Computed values

HSE06 predicts that Hf₃SnO₈ (P4̄3m) has a calculated band-gap energy of 5.78 eV.
LDA gives LaYMo₂B₂N₂ (P4mm) a calculated band-gap energy of 0.00 eV.
GW (G0W0@r2SCAN) predicts that SeICl (P1) has a calculated band-gap energy of 2.30 eV.
HISS+SOC predicts that Sc₃SeP₂ (Immm) has a calculated band-gap energy of 0.00 eV.